Calculated properties

Q: What does DFT-r2SCAN give for a (0 1 0) slab of MnFe₃Co (space group #65) (d_slab = 9.9 Å) (remark: doubtful)?
A: The surface energy σ is 2.74 J/m2.

Q: What does DFT-HSE06 give for SmSeO₃Cl (space group #62)?
A: The max. atomic spin moment ms is 4.873 μ_B.

Task: estimate the DFT-PBEsol result for a neutral vacant aluminum site (VAl) in La₅GaAl₂ (space group #140) (32-atom simulation cell).
Answer: mean density of states in a window of roughly ±0.4 eV centred on EF 1.130 states/eV per atom

Q: What does DFT (LDA) give for a neutral vacant silver site (VAg) in RbAg₃Te₂ (space group #164) (supercell size: 36 atoms, reference: pure elements) (remark: doubtful: it includes the strain energy of another functional's geometry)?
A: The formation energy is 1.13 eV.